Computed values

When SrPt₃Zn₂ (space group P6/mmm, no. 191) is calculated with r2SCAN, the magnetic moment per atom is 0.00 μB per atom. When ErAlF₆ (space group Imma, no. 74) is calculated with PBE (remark: 4f moments left out), the magnetic moment per atom is 0.00 μB per atom. We ran PBE on ScCoGa5 (space group P4/mmm) and found that its magnetic moment per atom is 0.00 μB per atom. When LaFeNi₈Zn₄ (space group I4/mcm, no. 140) is calculated with r2SCAN, the magnetic moment per atom is 0.36 μB per atom. When ReMnAl₄ (space group P4/mmm, no. 123) is calculated with r2SCAN, the magnetic moment per atom is 0.52 μB per atom. When Li₁₁Sn₄ (space group Pm3̄m, no. 221) is calculated with r2SCAN, the magnetic moment per atom is 0.00 μB per atom. We ran r2SCAN on EuNb2Si2C (space group P4/mmm) and found that its magnetic moment per atom is 1.11 μB per atom. When Ti7Ni2Sb8 (space group Cm) is calculated with r2SCAN, the magnetic moment per atom is 0.00 μB per atom. When Li₂MgTl (space group F4̄3m, no. 216) is calculated with r2SCAN, the magnetic moment per atom is 0.00 μB per atom. When SrRh₂ (space group P6₃/mmc, no. 194) is calculated with r2SCAN, the magnetic moment per atom is 0.00 μB per atom. When Tm₂TeO₆ (space group P3̄1m, no. 162) is calculated with r2SCAN+rVV10 (remark: 4f moments left out), the magnetic moment per atom is 0.00 μB per atom. We ran r2SCAN on Li₄NiCo₃O₈ (space group R3̄m, no. 166) and found that its magnetic moment per atom is 0.06 μB per atom.